Computed values

When MoSeS [No. 164] (biaxial ε∥ = +1.2%, (0001) plane) is calculated with PET-MAD-S 1.6+D3(BJ) (machine-learned potential), the strain energy Es is 3.681 meV atom⁻¹ and the half-trace of the in-plane stress tensor (compression negative) is 2.474 GPa.
We ran r²SCAN on Cd4SSe2Te [P3m1] (+1.5% biaxial strain in the (0001) plane, other dimensions held) and found that its strain energy Es is 3.856 meV atom⁻¹ and its half-trace of the in-plane stress tensor (compression negative) is 1.589 GPa.
We ran MACE-MPA-0 (machine-learned potential) on Sn2V3Nb3 [No. 155] (+1.6% biaxial (0001) strain at constant perpendicular cell length) and found that its strain energy Es is 7.879 meV atom⁻¹ and its half-trace of the in-plane stress tensor (compression negative) is 4.324 GPa.
We ran r²SCAN on a sheet of VS2 (+3% uniaxial strain in its plane, at right angles to a shortest lattice vector) (remark: doubtful) and found that its strain energy Es is 7.482 meV atom⁻¹.
We ran PET-MAD-S 1.6 (machine-learned potential) on CsTlAs2F12 [P-1] (-2.4% biaxial strain in the (001) plane) and found that its strain energy Es is 1.669 meV atom⁻¹ and its half-trace of the in-plane stress tensor (compression negative) is -0.704 GPa.
We ran PET-OMAD-S (machine-learned potential) on Sn2CdO3 [No. 12] (uniaxial strain ∥ [010]: -1.2%) and found that its strain energy Es is 1.105 meV atom⁻¹ and its uniaxial stress (tension positive) is -1.696 GPa.
We ran PET-OMAD-S (machine-learned potential) on a two-dimensional structure of SnO (in-plane εxx = εyy = +2%) and found that its strain energy Es is 6.745 meV atom⁻¹ and its mean normal membrane stress (tension positive) is 1.434 N/m.
When GeSi2O6 [No. 21] (uniaxial strain ∥ [001]: +1.5%) is calculated with LDA, the strain energy Es is 0.766 meV atom⁻¹ and the uniaxial stress (tension positive) is 1.196 GPa.
We ran PET-OMAD-S (machine-learned potential) on MoZrTi2Si4 [No. 6] (-3% strain along [001], no Poisson relaxation) and found that its strain energy Es is 10.34 meV atom⁻¹ and its uniaxial stress (tension positive) is -7.506 GPa.
When Zn3HgS4 [No. 156] (biaxial ε∥ = -2%, (10-10) plane) is calculated with MACE-MPA-0 (machine-learned potential), the strain energy Es is 5.967 meV atom⁻¹ and the half-trace of the in-plane stress tensor (compression negative) is -2.224 GPa.
We ran GGA-PBEsol on Li3SbO4 [No. 139] (+2.4% biaxial (001) strain at constant perpendicular cell length) and found that its strain energy Es is 10.28 meV atom⁻¹ and its half-trace of the in-plane stress tensor (compression negative) is 7.548 GPa.
We ran PBE+D3(BJ) on Pt3Se4Te2 [No. 164] (biaxial ε∥ = +0.75%, (0001) plane) and found that its strain energy Es is 1.295 meV atom⁻¹ and its half-trace of the in-plane stress tensor (compression negative) is 1.300 GPa.
We ran GGA-PBE on SnCdF6 [No. 148] (biaxial ε∥ = +4.5%, (0001) plane) (remark: doubtful) and found that its strain energy Es is 2.947 meV atom⁻¹.
We ran PET-OMAD-S (machine-learned potential) on ZrMg4N4 [No. 215] (+1.5% biaxial (001) strain at constant perpendicular cell length) and found that its strain energy Es is 5.578 meV atom⁻¹ and its half-trace of the in-plane stress tensor (compression negative) is 4.394 GPa.
We ran MACE-MPA-0 (machine-learned potential) on NiCoCaAs2 [No. 119] (biaxial ε∥ = -2%, (110) plane) and found that its strain energy Es is 4.419 meV atom⁻¹ and its half-trace of the in-plane stress tensor (compression negative) is -2.246 GPa.
When HfZrGe2O8 [C2/m] (+0.5% uniaxial strain along [010]) is calculated with MACE-MPA-0 (machine-learned potential), the strain energy Es is 0.250 meV atom⁻¹ and the uniaxial stress (tension positive) is 1.407 GPa.
We ran MACE-MPA-0 (machine-learned potential) on PdNiAu2Sn4 [P-3m1] (-1.2% biaxial strain in the (0001) plane) and found that its strain energy Es is 2.801 meV atom⁻¹ and its half-trace of the in-plane stress tensor (compression negative) is -1.762 GPa.
When elpasolite Cs2LiYCl6 [Fm-3m] (-1% biaxial strain in the (110) plane) is calculated with MACE-MPA-0 (machine-learned potential), the strain energy Es is 0.657 meV atom⁻¹ and the half-trace of the in-plane stress tensor (compression negative) is -0.350 GPa.
We ran GGA-PBEsol on Cu9Ni [No. 187] (uniaxial strain ∥ [11-20]: +1%) (remark: doubtful) and found that its strain energy Es is 0.695 meV atom⁻¹.
When AlPS4 [P-42c] (+2% biaxial strain in the (001) plane) is calculated with rev-vdW-DF2, the strain energy Es is 3.561 meV atom⁻¹ and the half-trace of the in-plane stress tensor (compression negative) is 1.181 GPa.
We ran PBE+D3(BJ) on hexagonal CdTe (uniaxial strain ∥ [0001]: -0.5%) and found that its strain energy Es is 0.137 meV atom⁻¹ and its uniaxial stress (tension positive) is -0.254 GPa.
We ran GFN1-xTB (tight binding) on wurtzite SiGe [No. 186] (biaxial ε∥ = +0.8%, (10-10) plane) and found that its strain energy Es is 1.364 meV atom⁻¹ and its half-trace of the in-plane stress tensor (compression negative) is 1.165 GPa.
When Si4GeC3 [No. 215] (+3% biaxial (001) strain at constant perpendicular cell length) is calculated with CHGNet 0.3.0 (machine-learned potential), the strain energy Es is 25.27 meV atom⁻¹ and the half-trace of the in-plane stress tensor (compression negative) is 10.14 GPa.
We ran GGA-PBEsol on AlGa2YN4 [No. 6] (biaxial ε∥ = -0.8%, (001) plane) and found that its strain energy Es is 1.435 meV atom⁻¹ and its half-trace of the in-plane stress tensor (compression negative) is -2.056 GPa.
We ran PET-OMat-S (machine-learned potential) on Sc3GaO6 [No. 146] (biaxial ε∥ = -0.5%, (0001) plane) and found that its strain energy Es is 0.636 meV atom⁻¹ and its half-trace of the in-plane stress tensor (compression negative) is -1.770 GPa.
We ran LDA on zincblende AlP ([110]–[001] shear strain: +3.38%) and found that its strain energy Es is 4.404 meV atom⁻¹ and its shearing stress (τ) is 2.080 GPa.
We ran r²SCAN on Co5Fe2 [No. 139] (biaxial ε∥ = -0.5%, (001) plane) (remark: doubtful) and found that its strain energy Es is 0.561 meV atom⁻¹ and its half-trace of the in-plane stress tensor (compression negative) is -1.144 GPa.
We ran PET-MAD-S 1.6 (machine-learned potential) on Ta3Mo5 [Pmmm] (+3% biaxial strain in the (010) plane) and found that its strain energy Es is 26.46 meV atom⁻¹ and its half-trace of the in-plane stress tensor (compression negative) is 8.094 GPa.
We ran r²SCAN on a sheet of SbI3 (+1.6% biaxial strain in its plane) and found that its strain energy Es is 1.722 meV atom⁻¹ and its mean normal membrane stress (tension positive) is 0.282 N/m.
We ran rev-vdW-DF2 on SnGe3Se3Te [No. 6] (biaxial ε∥ = -3%, (001) plane) (remark: doubtful) and found that its strain energy Es is 10.42 meV atom⁻¹.
We ran MACE-MPA-0 (machine-learned potential) on Li6CS [P-6m2] (-1.5% biaxial strain in the (0001) plane) and found that its strain energy Es is 2.151 meV atom⁻¹ and its half-trace of the in-plane stress tensor (compression negative) is -1.973 GPa.
We ran PET-OMAD-S (machine-learned potential) on Al2Zr5C3 [No. 166] (uniaxial strain ∥ [11-20]: -1.5%) and found that its strain energy Es is 2.551 meV atom⁻¹ and its uniaxial stress (tension positive) is -3.370 GPa.